DFT results

| formula | system | functional | remark | C_Q(⁶⁷Zn) [MHz] | asymmetry parameter η of the electric field gradient tensor |
|---|---|---|---|---|---|
| InGaZnO4 in the amorphous state | Zn atom (bonded to 4 O; to 5 O without the defect; 2.14 Å from the defect) at an O vacancy (charge +2; the missing O was bonded to 1 In, 1 Ga and 1 Zn; nearest metals Ga at 2.1 Å, Zn at 2.1 Å, In at 2.5 Å, Ga at 3.0 Å and Zn at 3.4 Å) | r2SCAN | such values missed their lab check; a learned potential made the glass | -23.6 | 0.55 |